Computed values

At the HSE06 hybrid DFT level, TaIr2Co (No. 40) shows a K_0 of 332 GPa.

At the r2SCAN meta-GGA level, InAu2Sb (No. 123) shows a K_0 of 83 GPa.

At the DFT (PBEsol) level, HT-TiPtGe (Pnma) shows a K_0 of 189 GPa.

At the PET-OMat-S (machine-learned potential) level, Ru3PtPdNi7 (No. 69) shows a K_0 of 209 GPa.

At the PET-MAD-S 1.6 (machine-learned potential) level, WMoRu5Ag (No. 38) shows a K_0 of 249 GPa.

According to MACE-MPA-0 (machine-learned potential), Y2MnNi4As3 (P-4m2) has a K_0 of 116 GPa.

At the HSE06 hybrid DFT level, Cd5SeTe4 (No. 119) shows a K_0 of 41 GPa.

According to PET-MAD-S 1.6 (machine-learned potential), FrK2Cu3Sb2 (No. 166) has a K_0 of 22 GPa.